Computed values

Q: What does PET-OMAD-S (machine-learned potential) give for ordered CaAuAs0.5P0.5 in #8?
A: The maximum zone-centre vibrational frequency of the computational cell is 331.8 cm^-1 and the mixing enthalpy with respect to P-6m2 CaAuAs and P-6m2 CaAuP is 0.291 meV atom⁻¹.

Task: estimate the rVV10 result for Sb2S2Te in C2/m.
Answer: maximum zone-centre vibrational frequency of the computational cell 238.8 cm^-1

Task: estimate the hybrid DFT (HSE06) result for Ga4As3P in Amm2.
Answer: maximum zone-centre vibrational frequency of the computational cell 363.9 cm^-1 and mixing enthalpy with respect to P42/mnm GaAs and P42/mnm GaP 5.961 meV atom⁻¹

Q: What does DFT (r2SCAN) give for BiTeS in #1?
A: The maximum zone-centre vibrational frequency of the computational cell is 329.5 cm^-1.

Q: What does PET-OMAD-S (machine-learned potential) give for Ca2Mg3InZn4 in #21?
A: The maximum zone-centre vibrational frequency of the computational cell is 269.8 cm^-1 and the mixing enthalpy with respect to I4/mmm CaMg2Zn2 and I4/mmm CaIn2Zn2 is -14.25 meV atom⁻¹.

Q: What does LC-ωPBE+SOC give for Cs2CdSe2 in #72?
A: The maximum zone-centre vibrational frequency of the computational cell is 199.9 cm^-1.

Q: What does PET-OMat-S (machine-learned potential) give for Ti2CuZn in #65?
A: The maximum zone-centre vibrational frequency of the computational cell is 260.0 cm^-1.

Q: What does DFT-LDA give for BiSbTe3 in #12?
A: The maximum zone-centre vibrational frequency of the computational cell is 160.8 cm^-1.

Q: What does hybrid DFT (HSE06) give for MgSe in I-4m2?
A: The maximum zone-centre vibrational frequency of the computational cell is 305.0 cm^-1.

Task: estimate the r2SCAN+D3(BJ) result for TiGeSn2S4Se4 in #1.
Answer: maximum zone-centre vibrational frequency of the computational cell 421.1 cm^-1 and mixing enthalpy with respect to Cm GeSnS2Se2 and Cm TiSnS2Se2 6.298 meV atom⁻¹

Task: estimate the DFT (PBEsol) result for Si5Ge3 in P-43m.
Answer: maximum zone-centre vibrational frequency of the computational cell 465.2 cm^-1

Task: estimate the MACE-MPA-0 (machine-learned potential) result for lithium hydrosulfide in #40.
Answer: maximum zone-centre vibrational frequency of the computational cell 2626 cm^-1